First-principles data

Crystal, Symmetry, System, Functional, Remark, E_form [eV]
B4 MgO, -, "O_i⁰ defect, 36-atom cell, Mg-rich", PBEsol, doubtful: it includes the strain energy of another functional's geometry, 6.61
orthorhombic HfWTi2O8, #35, "Hf_Ti⁰ defect (site 1 of 2), 24-atom cell, from the pure elements", PBEsol, doubtful, -0.49
ScTiN2, Pmmn, "neutral Ti vacancy, 32-atom cell, from the pure elements", SCAN, doubtful: it includes the strain energy of another functional's geometry, 4.32
tetragonal ordered Sc0.75In0.25N, #139, "V_In⁰ defect, 32-atom cell, from the pure elements", MACE-MPA-0 (machine-learned potential), -, 3.49
triclinic Al13Os4, #2, "V_Al⁰ defect (site 4 of 7), 34-atom cell, Os-rich", PET-OMAD-S (machine-learned potential), -, 0.62
monoclinic CdBiO2Br, #11, "Cd_i⁰ defect, 30-atom cell, from the pure elements", PET-OMat-S+D3(BJ) (machine-learned potential), -, 1.83
ZrPI, -, "Zr_I⁰ defect in a sheet, 36-atom cell, from the pure elements", PBEsol, -, 4.62
B20 CoSi, P213, "neutral Si-on-Co antisite, 32-atom cell, Co-rich", MACE-MPA-0 (machine-learned potential), -, 4.51
chalcopyrite AgAlSe2, -, "V_Ag⁰ defect, 32-atom cell, from the pure elements", PET-OMat-S (machine-learned potential), -, 0.35
orthorhombic Ti3WC2, #46, "V_Ti⁰ defect (site 2 of 2), 24-atom cell, from the pure elements", r2SCAN, -, 4.04
hexagonal TaW2N3, #187, "V_N⁰ defect (next to 3 Ta and 3 W), 24-atom cell, from the pure elements", r2SCAN, -, 1.61
monoclinic ordered PtGe0.375Si0.625, #6, "N_i⁰ defect, 32-atom cell, from the pure elements", r2SCAN, -, 2.05
triclinic Li5TiP3, #2, "Li_Ti⁰ defect, 36-atom cell, from the pure elements", PET-OMat-S+D3(BJ) (machine-learned potential), -, 3.36
monoclinic BiSb3SeTe5, #8, "V_Sb⁰ defect (site 3 of 3), 30-atom cell, from the pure elements", PBE, doubtful: it includes the strain energy of another functional's geometry, 1.30
Rb2Sn2O3, R-3m, "neutral O vacancy, 28-atom cell, from the pure elements", PBEsol, doubtful: it includes the strain energy of another functional's geometry, 4.18
Cu2Sb, P4/nmm, "neutral Cu vacancy (12-fold site), 24-atom cell, Sb-rich", r2SCAN, -, 0.41